First-principles data

We ran CCSD(T)//PBE0-D3(BJ) on the gas-phase reaction NiCl2(PMe3)2 → NiCl(PMe3)2 + Cl (remark: a ground state's spin is unsure) and found that its bond strength as the dissociation enthalpy at T = 298 K is 338.9 kJ mol⁻¹.

We ran ωB97M-V//PBE0-D3(BJ) on the gas-phase reaction Zr(NHtBu)(OMe)3 → Zr(OMe)3 + NHtBu (remark: not checked against measurements) and found that its bond strength as the dissociation enthalpy at T = 298 K is 387.9 kJ mol⁻¹, its Gibbs energy change on reaction at 298 K and 1 bar is 329 kJ mol⁻¹, its Gibbs energy change on reaction at 500 K and 1 bar is 285 kJ mol⁻¹ and its Gibbs energy change on reaction at 700 K and 1 bar is 241 kJ mol⁻¹.

We ran PBE0-D3(BJ) on the gas-phase reaction Si(GeH3)(OMe)3 → Si(OMe)3 + GeH3 and found that its bond strength as the dissociation enthalpy at T = 298 K is 311.8 kJ mol⁻¹ and its reaction entropy at 298 K and 1 bar is 159 J/(mol K).

When the gas-phase reaction Cu(iPrCp)2 → Cu(iPrCp) + iPrCp is calculated with r2SCAN-D4//PBE0-D3(BJ) (remark: not checked against measurements; the functionals disagree widely), the bond strength as the dissociation enthalpy at T = 298 K is 252.1 kJ mol⁻¹.

We ran ωB97M(2)//PBE0-D3(BJ) on the gas-phase reaction Bi(OSiMe3)3 → Bi(OSiMe3)2 + OSiMe3 (remark: not checked against measurements) and found that its bond strength as the dissociation enthalpy at T = 298 K is 360.9 kJ mol⁻¹.

We ran CCSD(T)//PBE0-D3(BJ) on the gas-phase reaction GaBr3(OH2) → GaBr3 + H2O and found that its bond strength as the dissociation enthalpy at T = 298 K is 70.3 kJ mol⁻¹.

We ran ωB97M-V//PBE0-D3(BJ) on the gas-phase reaction MgCp2(OMe2) → MgCp2 + Me2O (remark: not checked against measurements) and found that its bond strength as the dissociation enthalpy at T = 298 K is 23.0 kJ mol⁻¹, its Gibbs energy change on reaction at 298 K and 1 bar is -17 kJ mol⁻¹, its Gibbs energy change on reaction at 500 K and 1 bar is -46 kJ mol⁻¹ and its Gibbs energy change on reaction at 700 K and 1 bar is -75 kJ mol⁻¹.

We ran CCSD(T)//PBE0-D3(BJ) on the gas-phase reaction AsMe2(CF3) → AsMe2 + CF3 and found that its bond strength as the dissociation enthalpy at T = 298 K is 283.6 kJ mol⁻¹.

When the gas-phase reaction Lu(NH2)3 → Lu(NH2)2 + NH2 is calculated with PBE0-D3(BJ) (remark: not checked against measurements), the bond strength as the dissociation enthalpy at T = 298 K is 386.3 kJ mol⁻¹ and the reaction entropy at 298 K and 1 bar is 167 J/(mol K).

When the gas-phase reaction GeH3Ph → GeH3 + Ph is calculated with PBE0-D3(BJ) (remark: not checked against measurements), the bond strength as the dissociation enthalpy at T = 298 K is 353.6 kJ mol⁻¹ and the reaction entropy at 298 K and 1 bar is 156 J/(mol K).

When the gas-phase reaction Si(OMe)3(OSiMe3) → Si(OMe)3 + OSiMe3 is calculated with ωB97M-V//PBE0-D3(BJ) (remark: not checked against measurements), the bond strength as the dissociation enthalpy at T = 298 K is 605.3 kJ mol⁻¹, the Gibbs energy change on reaction at 298 K and 1 bar is 547 kJ mol⁻¹, the Gibbs energy change on reaction at 500 K and 1 bar is 506 kJ mol⁻¹ and the Gibbs energy change on reaction at 700 K and 1 bar is 464 kJ mol⁻¹.

We ran ωB97M-V//PBE0-D3(BJ) on the gas-phase reaction ZnCl(NHMe) → ZnCl + NHMe (remark: not checked against measurements) and found that its bond strength as the dissociation enthalpy at T = 298 K is 303.6 kJ mol⁻¹, its Gibbs energy change on reaction at 298 K and 1 bar is 259 kJ mol⁻¹, its Gibbs energy change on reaction at 500 K and 1 bar is 227 kJ mol⁻¹ and its Gibbs energy change on reaction at 700 K and 1 bar is 196 kJ mol⁻¹.

We ran PBE0-D3(BJ) on the gas-phase reaction AsPh3 → AsPh2 + Ph (remark: not checked against measurements) and found that its bond strength as the dissociation enthalpy at T = 298 K is 299.4 kJ mol⁻¹ and its reaction entropy at 298 K and 1 bar is 201 J/(mol K).

We ran CCSD(T)//PBE0-D3(BJ) on the gas-phase reaction HfCl3(hmds) → HfCl3 + hmds (hmds: bis(trimethylsilyl)amido) (remark: not checked against measurements) and found that its bond strength as the dissociation enthalpy at T = 298 K is 488.3 kJ mol⁻¹.

When the gas-phase reaction CrO2(OtBu)2 → CrO2(OtBu) + OtBu is calculated with CCSD(T)//PBE0-D3(BJ) (remark: not checked against measurements), the bond strength as the dissociation enthalpy at T = 298 K is 327.3 kJ mol⁻¹.

We ran CCSD(T)//PBE0-D3(BJ) on the gas-phase reaction SiEt(NMe2)3 → SiEt(NMe2)2 + NMe2 (remark: not checked against measurements) and found that its bond strength as the dissociation enthalpy at T = 298 K is 409.1 kJ mol⁻¹.

When the gas-phase reaction SiH → Si + H is calculated with r2SCAN-D4//PBE0-D3(BJ), the bond strength as the dissociation enthalpy at T = 298 K is 294.3 kJ mol⁻¹.

When the gas-phase reaction AlCl2(SMe) → AlCl2 + SMe is calculated with ωB97M-V//PBE0-D3(BJ) (remark: not checked against measurements), the bond strength as the dissociation enthalpy at T = 298 K is 371.1 kJ mol⁻¹, the Gibbs energy change on reaction at 298 K and 1 bar is 324 kJ mol⁻¹, the Gibbs energy change on reaction at 500 K and 1 bar is 290 kJ mol⁻¹ and the Gibbs energy change on reaction at 700 K and 1 bar is 256 kJ mol⁻¹.

We ran ωB97M(2)//PBE0-D3(BJ) on the gas-phase reaction Hf(MeCp)2Me(OMe) → Hf(MeCp)Me(OMe) + MeCp (remark: not checked against measurements) and found that its bond strength as the dissociation enthalpy at T = 298 K is 413.5 kJ mol⁻¹.

When the gas-phase reaction WCl(OiPr)5 → WCl(OiPr)4 + OiPr is calculated with r2SCAN-D4//PBE0-D3(BJ) (remark: not checked against measurements), the bond strength as the dissociation enthalpy at T = 298 K is 333.7 kJ mol⁻¹.

When the gas-phase reaction Se(OtBu)2 → Se(OtBu) + OtBu is calculated with PBE0-D3(BJ) (remark: not checked against measurements), the bond strength as the dissociation enthalpy at T = 298 K is 233.3 kJ mol⁻¹ and the reaction entropy at 298 K and 1 bar is 200 J/(mol K).

When the gas-phase reaction MgCl(NMe2) → MgCl + NMe2 is calculated with CCSD(T)//PBE0-D3(BJ) (remark: not checked against measurements), the bond strength as the dissociation enthalpy at T = 298 K is 283.7 kJ mol⁻¹.

When the gas-phase reaction InEt2(hmds) → InEt(hmds) + Et (hmds: bis(trimethylsilyl)amido) is calculated with PBE0-D3(BJ) (remark: not checked against measurements), the bond strength as the dissociation enthalpy at T = 298 K is 230.2 kJ mol⁻¹ and the reaction entropy at 298 K and 1 bar is 197 J/(mol K).

When the gas-phase reaction CuI → Cu + I is calculated with PBE0-D3(BJ), the bond strength as the dissociation enthalpy at T = 298 K is 266.7 kJ mol⁻¹ and the reaction entropy at 298 K and 1 bar is 91 J/(mol K).